Calculations on an extra W atom in porous OSG (SiCOH) with CH3:Si = 2:3 (in the +1 charge state, mean over the most stable site of each cell) with DFT (r2SCAN) (remark: this method missed its lab check; the glass is a bond-switching model) yield a nearest-neighbor distance of W of 1.68 Å.
With DFT (r2SCAN), we obtain for an added W atom in a-Zr₂Al₂O₇ (in the +4 charge state, mean over the most stable site of each cell) (remark: this method missed its lab check; a learned potential made the glass) a nearest-neighbor distance of W of 1.94 Å.